Calculated properties

formula  space group  method  result
Ni6ZnP  R-3m  DFT (r2SCAN)  total magnetic moment per atom 0.00 μ_B/atom
CoNiZn2  I4/mmm  DFT (r2SCAN)  Co-site Vzz -0.57 ×10²¹ V/m²; EFG asymmetry (Co) 0.00; magnitude of the Co quadrupole coupling constant 5.78 MHz; Co NQR frequency ν_NQR (highest line) 1.24 MHz; Ni-site Vzz 2.36 ×10²¹ V/m²; EFG asymmetry (Ni) 0.00
Li4RaP2  R-3m  DFT (r2SCAN)  convex hull distance ΔE_hull 0.0 meV per atom; cohesive energy per atom 2.97 eV/atom; mass per unit volume 3.75 g/cm3; ΔHf (incl. SOC) -0.889 eV/atom
Sr2Au4In3Ga  P-4m2  DFT (r2SCAN)  mean atoms-in-molecules (AIM) charge on Sr 1.45 e; mean atoms-in-molecules (AIM) charge on Au -1.08 e; mean atoms-in-molecules (AIM) charge on In 0.40 e; mean atoms-in-molecules (AIM) charge on Ga 0.24 e
MgFeScO4  Imma  r2SCAN+U  AFM–PM transition temperature TN 22 K; TMF 33 K; Weiss temperature -72 K; energy width of the spin-wave spectrum 5.4 meV; spin-wave velocity vsw (maximum) 3.4 km s⁻¹; velocity of the slowest spin waves 0.85 km s⁻¹
SrInF5  C2/c  DFT (r2SCAN)  m*_DOS (electrons) 0.57 m0; conduction band effective density of states Nc at 300 K 1.1e+19 cm⁻³; gap to the next-higher conduction band 1.89 eV; hole effective mass 4.8 m0; hole DOS mass mdh 5.2 m0; effective valence band density of states (300 K) 3e+20 cm⁻³
YHf2N3  P-3m1  DFT (r2SCAN)  Y-site Vzz -4.23 ×10²¹ V/m²; EFG asymmetry (Y) 0.00; Hf-site Vzz 2.38 ×10²¹ V/m²; EFG asymmetry (Hf) 0.00; magnitude of the Hf quadrupole coupling constant 194 MHz; Hf NQR frequency ν_NQR (highest line) 41.6 MHz
hureaulite-type Co5(HPO4)2(PO4)2·4H2O  -  r2SCAN+U  effective valence band density of states (300 K) 1.5e+21 cm⁻³; spacing between the uppermost valence band and the next one of like spin 0.00 eV; ΔE to VB top of opposite spin 0.05 eV